Calculated properties

Nb3Ni2 (#139) by MACE-MPA-0 (machine-learned potential) → formation enthalpy -0.1 eV per atom
Ga2AlP2Sb (#44) by PET-MAD-S 1.6 (machine-learned potential) → formation enthalpy -0.4 eV per atom
SrZnGa2Sn (Imm2) by r2SCAN+SOC → formation enthalpy -0.4 eV per atom
In8Ge2Sb4SeS (#38) by AM05 (remark: doubtful: it includes the strain energy of another functional's geometry) → formation enthalpy -0.1 eV per atom
In5Ga3Te2Se4S2 (#6) by r2SCAN+D3(BJ) → formation enthalpy -0.6 eV per atom
NaCu4Se2S2 (#156) by DFT (PBEsol) → formation enthalpy -0.3 eV per atom
Sc2NO (#15) by SevenNet-l3i5 (machine-learned potential) → formation enthalpy -2.5 eV per atom
Hf5ScRu4Ga2 (#139) by rev-vdW-DF2 (remark: doubtful: it includes the strain energy of another functional's geometry) → formation enthalpy -0.6 eV per atom
NbCr (#221) by DFT (PBEsol) → formation enthalpy 0.0 eV per atom
ZnCdSi2As4 (#82) by r2SCAN meta-GGA → formation enthalpy -0.2 eV per atom
Zr2Ti4NbN7 (#166) by HSE06 hybrid DFT → formation enthalpy -1.7 eV per atom
Rb2CuAuCl2Br4 (#139) by r2SCAN meta-GGA → formation enthalpy -1.2 eV per atom
LuAg5 (#12) by HSE06 hybrid DFT → formation enthalpy -0.1 eV per atom
CsRbMg4Hg4As6 (#69) by DFT (PBEsol) → formation enthalpy -0.4 eV per atom
Co5Ag3 (#156) by DFT (PBEsol) → formation enthalpy 0.3 eV per atom
Na6H2ClF3 (#8) by DFT (PBEsol) → formation enthalpy -1.7 eV per atom